{"formula": "IrPd2Ni3Si3", "sg": "Amm2", "xc": "LDA", "remark": "doubtful: it includes the strain energy of another functional's geometry", "mixing enthalpy with respect to P-62m PdNiSi and P-62m IrNiSi [meV atom⁻¹]": 2.255}